DFT results

When In5Al2As4P3 (R3m) is calculated with DFT (r2SCAN), the D_calc is 4.719 g/cc, the nearest-neighbor distance averaged over all atoms is 2.516 Å, the cell parameter a is 4.167 Å, the c is 71.66 Å and the average nearest-neighbor distance at the 4-coordinate P site is 2.525 Å. We ran DFT (r2SCAN) on CaCr2As2 (P-3m1) (remark: not the ground state) and found that its D_calc is 4.513 g/cc, its nearest-neighbor distance averaged over all atoms is 2.658 Å, its cell parameter a is 4.252 Å, its c is 6.906 Å and its average nearest-neighbor distance at the 4-coordinate Cr site is 2.560 Å. We ran r²SCAN+rVV10 on PtSiS3 (C2/m) and found that its D_calc is 5.078 g/cc, its nearest-neighbor distance averaged over all atoms is 2.183 Å, its cell parameter a is 14.09 Å, its lattice constant b is 3.433 Å, its c is 9.158 Å and its cell angle beta (conventional cell) is 109.4 deg. We ran DFT (r2SCAN) on In5Al2Sb7 (I-4m2) and found that its D_calc is 5.250 g/cc, its nearest-neighbor distance averaged over all atoms is 2.772 Å, its cell parameter a is 4.555 Å, its c is 45.13 Å and its average nearest-neighbor distance at the 4-coordinate Al site is 2.707 Å. When SnGe (F-43m) ((001)-plane biaxial strain: +3%) is calculated with DFT (PBEsol), the D_calc is 5.389 g/cc, the nearest-neighbor distance averaged over all atoms is 2.677 Å, the shortest Ge–X distance (X in the first shell) is 2.677 Å, the maximum distance from Ge to its first-shell neighbors is 2.677 Å and the strain along the (001) plane normal is -2.838 %. When CdHgZnSe3 (Cc) is calculated with DFT (r2SCAN), the D_calc is 6.345 g/cc, the nearest-neighbor distance averaged over all atoms is 2.524 Å, the cell parameter a is 7.350 Å, the lattice constant b is 12.69 Å, the c is 7.356 Å and the cell angle beta (conventional cell) is 110.2 deg. When Ta2V5 (I4/mmm) is calculated with DFT (r2SCAN), the D_calc is 9.932 g/cc, the nearest-neighbor distance averaged over all atoms is 2.636 Å, the cell parameter a is 3.089 Å, the c is 21.61 Å and the average nearest-neighbor distance at the 8-coordinate V site is 2.630 Å. We ran DFT (r2SCAN) on CdHgZn5O7 (R3m) and found that its D_calc is 6.840 g/cc, its nearest-neighbor distance averaged over all atoms is 1.986 Å, its cell parameter a is 3.283 Å, its c is 58.68 Å and its average nearest-neighbor distance at the 4-coordinate O site is 2.048 Å. When FeAsF6 (R-3) is calculated with DFT (r2SCAN) (remark: not the ground state), the D_calc is 3.786 g/cc, the nearest-neighbor distance averaged over all atoms is 1.954 Å, the c is 13.88 Å and the average nearest-neighbor distance at the 6-coordinate As site is 2.044 Å. We ran DFT (PBEsol) on SrMg5 (P6/mmm) and found that its D_calc is 2.137 g/cc, its nearest-neighbor distance averaged over all atoms is 3.139 Å, its cell parameter a is 5.175 Å, its c is 7.006 Å and its average distance from the Mg site to its first coordination shell is 3.356 Å. We ran DFT (r2SCAN) on AlInS2 (R-3m) and found that its D_calc is 4.182 g/cc, its nearest-neighbor distance averaged over all atoms is 2.621 Å, its cell parameter a is 3.547 Å, its c is 22.51 Å and its average nearest-neighbor distance at the 6-coordinate Al site is 2.433 Å. We ran DFT (r2SCAN) on TiCo5 (P-62m) (remark: doubtful) and found that its D_calc is 8.367 g/cc, its nearest-neighbor distance averaged over all atoms is 2.477 Å, its cell parameter a is 4.407 Å, its c is 4.041 Å and its average nearest-neighbor distance at the 12-coordinate Ti site is 2.553 Å.